Computed values

Within DFT-HSE06, GeSiCSn (Pmc2$_1$) is found to have a density of states within about 0.4 eV of the Fermi level of 0.029 states/eV per atom. Within DFT-r2SCAN, the (110) surface plane of TiNb$_2$ (I4/mmm) (film thickness 11.5 Å) is found to have a work function of 4.58 eV. A neutral Fe vacancy defect (VFe) in Fe$_2$CoAl$_4$ (I4/mmm) (28-atom host supercell) was studied in HISS (remark: doubtful: the average over energy may be far from the value at the Fermi level itself, and can even change the other way), where its density of states within about 0.4 eV of the Fermi level equals 0.262 states/eV per atom. Within MACE-MPA-0 (machine-learned potential), Hf$_3$TiMo$_4$N$_4$ (I4mm) is found to have a transverse speed of sound in a polycrystal of 3.272 km/s and an elastic Debye temperature of 464.8 K. Within DFT-r2SCAN, a Cr dopant on an Ir site (CrIr) in Cu3Au-type NbIr$_3$ (substituted fraction x = 1/24) is found to have a density of states within about 0.4 eV of the Fermi level of 0.397 states/eV per atom, a spin polarisation near the Fermi level of -1.87 %, a net spin moment of the cell of 2.678 μB and a largest spin moment on one atom of 2.781 μB. Within r2SCAN+SOC, the (100) surface plane of Au$_2$Zn$_2$In (P4/mbm) (film thickness 7.8 Å) is found to have a work function of 4.47 eV. Ca$_2$FeSbO$_6$ (P2$_1$/c) was studied in DFT (LDA) (remark: not the ground state), where its largest spin moment on one atom equals 4.091 μB. Cd substituting for Ga (site 1 of 2) in ScIn2Ga2N5 (R3m) (1 in 6) was studied in DFT (LDA) (remark: doubtful: a missing or small moment may come from starting with too little spin, or none), where its net spin moment of the cell equals 0.000 μB and its largest spin moment on one atom equals 0.000 μB.